Computed values

Sc4FeGa3 in P4/mmm, (110) surface, 6.8 Å film by r2SCAN -> density of states within about 0.2 eV of the Fermi level 0.766 states/eV per atom, spin polarisation near the Fermi level -20.14 %, largest spin moment on one atom 2.833 μB
tetragonal Nb$_{6}$PtGa in I4/mmm, #139, (100) face, 7.1 Å slab by HSE12s -> density of states within about 0.2 eV of the Fermi level 0.900 states/eV per atom
ScZnIn2 in Cmcm, (001) surface, 12.4 Å film by r2SCAN -> density of states within about 0.2 eV of the Fermi level 0.680 states/eV per atom
tetragonal LaCoSb$_{2}$ in P4/nmm, #129, (100) face, 10.9 Å slab by PBEsol -> density of states within about 0.2 eV of the Fermi level 0.560 states/eV per atom, spin polarisation near the Fermi level 6.12 %, largest spin moment on one atom 0.803 μB
ScWO4 in Cmmm, (010) surface, 3.5 Å film by HSE06 -> density of states within about 0.2 eV of the Fermi level 0.312 states/eV per atom
NbRh in P2/m by HSE03 -> density of states within about 0.2 eV of the Fermi level 0.839 states/eV per atom
hexagonal ZrAuIn in P$\bar{6}$2m, #189, (10$\bar{1}$0) face, 6.2 Å slab by HSE06 -> density of states within about 0.2 eV of the Fermi level 0.718 states/eV per atom
tetragonal LuAu$_{4}$ in I4/m, #87 by LDA -> density of states within about 0.2 eV of the Fermi level 0.272 states/eV per atom
tetragonal Ti$_{2}$Pt$_{2}$In in P4/mbm, #127 by HSE06 -> density of states within about 0.2 eV of the Fermi level 0.364 states/eV per atom
monoclinic Ag$_{8}$Cu in C2/m, #12 by r2SCAN -> density of states within about 0.2 eV of the Fermi level 0.257 states/eV per atom
CaZn$_{2}$GaAl, (100) thin film, ~10 Å thick ({100} of the parent tetragonal lattice), outermost Al replaced by In by r2SCAN (remark: doubtful) -> density of states within about 0.2 eV of the Fermi level 0.361 states/eV per atom
hexagonal Co$_{3}$Ni$_{2}$Ag in P$\bar{6}$m2, #187 by r2SCAN -> density of states within about 0.2 eV of the Fermi level 0.800 states/eV per atom, spin polarisation near the Fermi level -65.75 %, shear modulus (Hill average) 66.50 GPa, Young's modulus (Hill average) 178.0 GPa, elastic constant C11 315.2 GPa, elastic constant C12 159.7 GPa
TiIrCuAl in F-43m, (110) surface, 4.3 Å film by vdW-DF-cx -> density of states within about 0.2 eV of the Fermi level 1.259 states/eV per atom
tetragonal BaSr$_{8}$Ca$_{4}$ in I4/m, #87, (100) face, 22.1 Å slab by r2SCAN -> density of states within about 0.2 eV of the Fermi level 1.280 states/eV per atom
rhombohedral TiNb$_{3}$CN$_{3}$ in R3m, #160, (11$\bar{2}$0) face, 6.2 Å slab by r2SCAN -> density of states within about 0.2 eV of the Fermi level 0.510 states/eV per atom
cubic MnCo$_{2}$Al in Fm$\bar{3}$m, #225, (110) face, 4.0 Å slab by PBEsol -> density of states within about 0.2 eV of the Fermi level 1.419 states/eV per atom, largest spin moment on one atom 2.577 μB